rhombohedral Sn₃Zn₂SeTe₄ (R3m, No. 160); PET-OMat-S (machine-learned potential); mean atomic volume: 30.1 Å³/atom